Calculated properties

1. the aqueous oxidation of the Ge-Sn bond of GeF3-SnH3 (a cluster model of GeSn) by HO2⁻, 3 further explicit waters, etchant at 1 mol/L, multistep oxidation: LC-ωPBE-D3(BJ)/SMD//B3LYP-D4 (remark: this method missed its lab check; no saddle was found, so a constrained structure stands in for it) free energy of the second transition state (formation of the Ge–O bond) relative to the isolated reactants at 25 °C 33.3 kJ mol⁻¹